compound & space group & case & theory & lowest zone-center optical phonon frequency (negative if imaginary) [1/cm] & Tr(κL)/3 at 300 K [W/(m·K)] & average κL at 300 K (isotopically pure) [W/(m·K)] \\
\hline
Ge1 Mg6 O8 & Fm3̄m, no. 225 & at 6 GPa & PBEsol & 219.7 & 19.44 & 20.16 \\